Calculated properties

According to r²SCAN+rVV10, Cs₃AsBr₆ (P2₁/c, no. 14) has a mean energy of the filled bromine 4p states measured from the valence band edge of -1.31 eV.
At the r²SCAN+U+rVV10 level, In<sub>2</sub>TiCl<sub>5</sub> (Cm) shows a mean energy of the filled chlorine 3p states measured from the valence band edge of -3.40 eV.
According to r²SCAN+rVV10, Y<sub>2</sub>CuScTe<sub>5</sub> (Cmc2<sub>1</sub>) has a mean energy of the filled tellurium 5s states measured from the valence band edge of -11.53 eV, a 5p orbital population per Te atom (occupied states) of 4.6 and a mean energy of the filled tellurium 5p states measured from the valence band edge of -3.15 eV.
At the r²SCAN+rVV10 level, Rb<sub>2</sub>CuScBr<sub>6</sub> (Fm-3m) shows a mean energy of the filled bromine 4p states measured from the valence band edge of -3.05 eV.